Calculated properties

Crystal; Case; Theory; Remark; ΔE_elec(singlet − quintet) [eV]
gaseous MoMeF2⁻; quintet, anion of: difluoro(methyl)molybdenum; PBE0-D3(BJ)//ωB97X-D3(BJ); the singlet is spin-contaminated, so the true gap may differ much; 0.65
gaseous Ru(NMe2)⁺; quintet, cation of: (dimethylamido)ruthenium; ωB97M-V//ωB97X-D3(BJ); "the singlet is spin-contaminated, so the true gap may differ much; a ground state's spin is unsure"; 0.03
gaseous MoF3⁻; quintet, anion of: molybdenum trifluoride; r²SCAN-D4//ωB97X-D3(BJ); "the singlet is spin-contaminated, so the true gap may differ much; a ground state's spin is unsure"; 0.52
gaseous NiOF⁺; quintet, cation of: fluorooxonickel; B2GP-PLYP-D3(BJ)//ωB97X-D3(BJ); "the singlet is spin-contaminated, so the true gap may differ much; a ground state's spin is unsure"; 0.02